adatom of vanadium on free-standing monolayer 2H-WS2 | hybrid DFT (HSE06) (remark: such sites, shapes and spins missed their lab check) | Δz of V above the outermost atomic plane (q = +1): 1.56 Å | Bader charge on V (q = +1): 1.00 e | net magnetic moment from spin at q = 0: 5 μ_B | shortest V–S bond length, charge state 0: 2.31 Å | Δz of V above the outermost atomic plane (q = 0): 1.34 Å | Bader charge on V (q = 0): 0.91 e